DFT results

[optB88-vdW//r²SCAN+rVV10] amorphous MoO3 with 4.1 OH per nm² (a model of molybdenum's native oxide), reaction BuSH → SBu* + H* (by S-H scission; BuSH = butanethiol), 1.46 nm² cell (remark: not checked against measurements; one patch of a glass that a learned potential made): ΔE, separated reactants → adsorbed products = -0.17 eV
[RPBE//rev-vdW-DF2] *BHCl → *BCl + *H over Rh(211) (remark: not checked against measurements): ΔE_r (each adsorbed species calculated separately) = -0.50 eV
[optB88-vdW//rev-vdW-DF2] formation of 2 CCC* from open-chain C6* on the Ru(10-15) slab, chain-C6: a chain of bare carbon atoms (remark: not checked against measurements): ΔE_r (each adsorbed species calculated separately) = -0.03 eV
[rev-vdW-DF2//r²SCAN+rVV10] otherwise H-covered Si(001)-2×1, reaction SiH2CH3* + H* → SiH2* + CH4(g) (elimination from an adsorbed fragment; the group's CH3 leaves with the other site's H) at neighbouring atoms of two dimers in one row (Si-SiH2CH3 and Si-H), 2.36 nm² cell (remark: not checked against measurements): energy change of reaction to the separated products at the most favorable site identified = 0.91 eV